DFT results

| crystal | symmetry | case | method | remark | result | observed |
|---|---|---|---|---|---|---|
| TaRhAgCu | #216 | - | HISS | - | density of states within about 0.2 eV of the Fermi energy 0.695 states/eV per atom; average v_F 3.742 10⁵ m/s | - |
| ZrRuNiZn | #216 | - | DFT (r2SCAN) | - | density of states within about 0.2 eV of the Fermi energy 0.261 states/eV per atom; average v_F 3.960 10⁵ m/s; direction-averaged Drude plasma frequency 2.467 eV; product of resistivity and electron mean free path, averaged over directions 37.38 10⁻¹⁶ Ω m² | - |
| Nd2AuZnSi2 | #187 | at 6 GPa | DFT (PBEsol) | doubtful: the average over energy may be far from the value at the Fermi level itself, and can even change the other way | density of states within about 0.2 eV of the Fermi energy 2.741 states/eV per atom | - |
| NiB | #62 | - | hybrid DFT (HSE06) | - | density of states within about 0.2 eV of the Fermi energy 0.239 states/eV per atom | - |
| ordered Sn0.5Ge0.5N | #122 | on the lattice of ZnGeN2 | DFT (r2SCAN) | - | density of states within about 0.2 eV of the Fermi energy 0.256 states/eV per atom | - |
| ordered ScAs0.25Sb0.75 | #65 | - | mBEEF | - | density of states within about 0.2 eV of the Fermi energy 0.143 states/eV per atom | - |
| La3Bi2Se | #71 | - | r²SCAN+SOC | - | density of states within about 0.2 eV of the Fermi energy 0.379 states/eV per atom | - |
| PdCuAl2 | #225 | - | hybrid DFT (HSE06) | - | density of states within about 0.2 eV of the Fermi energy 0.167 states/eV per atom; average v_F 14.63 10⁵ m/s | - |
| Ta2Si | #129 | - | DFT (r2SCAN) | - | density of states within about 0.2 eV of the Fermi energy 0.461 states/eV per atom; direction-averaged Drude plasma frequency 4.797 eV; ħω_p,ab 5.230 eV; product of resistivity and electron mean free path, averaged over directions 12.86 10⁻¹⁶ Ω m²; in-plane ρλ product 11.34 10⁻¹⁶ Ω m² | - |
| VMnIrNi | #47 | -1% uniaxial strain along [100] | DFT (r2SCAN) | doubtful | density of states within about 0.2 eV of the Fermi energy 0.781 states/eV per atom; average v_F 3.244 10⁵ m/s; spin polarization ratio near the Fermi energy -39.27 %; highest spin moment of any atom 3.403 Bohr magnetons; ΔE vs. the undeformed cell 0.609 meV per atom; σ_uniaxial (tensile > 0) -1.534 GPa | - |
| ordered Sr0.5Ca0.5CuGa | #164 | - | DFT-LDA | - | density of states within about 0.2 eV of the Fermi energy 0.689 states/eV per atom | - |
| D022 VPt3 | - | - | BEEF-vdW | - | density of states within about 0.2 eV of the Fermi energy 0.934 states/eV per atom; average v_F 3.088 10⁵ m/s; spin polarization ratio near the Fermi energy 36.33 %; highest spin moment of any atom 0.815 Bohr magnetons | VPt3 (phase not stated): ordered moment 1 μB (for V, 1.7 K, atomically ordered) |